Crystal, Case, Theory, Remark, ΔVL on adsorption with respect to the adsorbate-free substrate [eV]
bare monoclinic HfO2(-111), "reacted acetic acid (split into C2H3O2 (on Hf) and H (on O)), coverage 0.76 per nm²", r2SCAN on r2SCAN+rVV10 geometries, other products may be lower, -0.53
α-cristobalite SiO2(101) with 4.9 single silanols per nm², "intact adsorbed H2O2, coverage 0.61 per nm²", r2SCAN on r2SCAN+rVV10 geometries, -, -0.37
H–Si(100)(2×1) with one Si–H bond per dimer atom, "reacted SnCl4 (split into Cl3Sn (on Si) and Cl (on Si)), adsorption density 0.85 nm⁻²", r2SCAN on r2SCAN+rVV10 geometries, other products may be lower, 1.00
amorphous Al2O3 with 7.2 OH per nm², "intact adsorbed WOCl4, coverage 0.90 per nm²", r2SCAN on r2SCAN+rVV10 geometries, "one small patch, and a learned potential made the glass; the surface is metastable, as it has a lower form; a bond of the surface opens", 0.76
amorphous InGaZnO4 with 6.9 OH per nm², "intact adsorbed acetic acid, coverage 0.86 per nm²", r2SCAN on r2SCAN+rVV10 geometries, "one small patch, and a learned potential made the glass; the surface is metastable, as it has a lower form", -0.42
(0001) face of beta-Si3N4 bearing 6.0 NH2 and 6.0 NH species per square nanometre, "intact adsorbed GeCl4, adsorption density 0.67 nm⁻²", r2SCAN on r2SCAN+rVV10 geometries, a bond of the surface opens, 1.85
F/AlN(0001) at θ = 0.75 F per surface Al, "reacted AlCl3 (split into AlCl2 (on Al and F) and Cl (on Al)), adsorption density 1.00 nm⁻²", r2SCAN on r2SCAN+rVV10 geometries, the slab has an unscreened polarization field; other products may be lower, 0.74